First-principles data

[r2SCAN+rVV10] tetragonal (P42/nmc) Hf₀.₅Zr₀.₅O₂ doped with 3.12 at.% C (cation basis), zero stress, one Zr₁₆Hf₁₅CO₆₄ special quasirandom structure (SQS) (remark: the tetragonal cell is distorted, and is tetragonal only on average): effective coordination number of C = 3.0, mean bond length of C = 1.292 Å, effective coordination number of Hf = 6.5, mean bond length of Hf = 2.126 Å, effective coordination number of Zr = 6.3, mean bond length of Zr = 2.136 Å
[r2SCAN+rVV10] C-doped antipolar orthorhombic Pbca HfO₂ with 3.12% of the cation sites occupied by C, zero stress, one Hf₃₁CO₆₄ special quasirandom structure (SQS): effective coordination number of C = 3.0, mean bond length of C = 1.289 Å, effective coordination number of Hf = 6.8, mean bond length of Hf = 2.131 Å, effective coordination number of O = 3.3, mean bond length of O = 2.088 Å
[r2SCAN+rVV10] polar orthorhombic (Pca21) Hf₀.₅Zr₀.₅O₂ with C on 12.5% of the cation sites, zero stress, one Hf₁₄Zr₁₄C₄O₆₄ special quasirandom structure (SQS): effective coordination number of C = 3.0, mean bond length of C = 1.286 Å, effective coordination number of Hf = 6.3, mean bond length of Hf = 2.117 Å, effective coordination number of Zr = 6.2, mean bond length of Zr = 2.128 Å
[r2SCAN+rVV10] wurtzite AlN with Si on 4.17% of the cation sites and C on 4.17% of the anion sites, stress-free, one quasi-random Al46Si2C2N46 cell: effective coordination number of C = 3.8, mean bond length of C = 1.883 Å
[r2SCAN+rVV10] C-substituted HfO₂ (monoclinic, P21/c) with a C cation fraction of 12.5%, zero stress, one Hf₂₈C₄O₆₄ special quasirandom structure (SQS): effective coordination number of C = 3.0, mean bond length of C = 1.288 Å, effective coordination number of Hf = 6.3, mean bond length of Hf = 2.109 Å, effective coordination number of O = 2.8, mean bond length of O = 1.949 Å
[r2SCAN+rVV10] wurtzite AlN with substitutional Ti (2.08% of cations) and substitutional C (2.08% of anions), zero stress, one Al₄₇TiCN₄₇ special quasirandom structure (SQS): effective coordination number of C = 4.0, mean bond length of C = 1.927 Å
[r2SCAN+rVV10] antipolar orthorhombic (Pbca) Hf0.5Zr0.5O2 with C on 6.25% of the cation sites, stress-free, one quasi-random Hf15Zr15C2O64 cell: effective coordination number of C = 3.0, mean bond length of C = 1.289 Å, effective coordination number of Hf = 6.7, mean bond length of Hf = 2.131 Å, effective coordination number of Zr = 6.7, mean bond length of Zr = 2.141 Å
[r2SCAN+rVV10] perovskite SrTiO3 with 1 C for Ti in 4 formula units, stress-free, space group P1 (remark: not checked against measurements): effective coordination number of C = 3, largest displacement of C from its ideal site = 1.15 Å, mean bond length of Ti = 1.889 Å, shortest bond of Ti = 1.706 Å, effective coordination number of Ti = 4.6, largest displacement of Ti from its ideal site = 0.25 Å
[r2SCAN+rVV10] wurtzite AlN with substitutional Hf (2.08% of cations) and substitutional C (2.08% of anions), zero stress, one Al₄₇HfCN₄₇ special quasirandom structure (SQS): effective coordination number of C = 4.0, mean bond length of C = 1.947 Å